DFT-PBEsol run on Y3ScAu4 (P4/mmm) finished: volume = 21 Å³ per atom
DFT-PBEsol run on half-Heusler TaIrGe, -1% biaxial strain in the (110) plane finished: volume = 17 Å³ per atom